Calculated properties

bare Co(0001) surface, ordered monolayer of the alkyne C6H10 (R-C≡CH → RCC* + ½ H2, R = butyl), 5.44 molecules/nm², 2 per cell
functional: rev-vdW-DF2
remark: not checked against measurements; uncertain by about 0.2 μB
change in slab spin moment due to the molecular overlayer (ferromagnetic state): -1.7 μB per molecule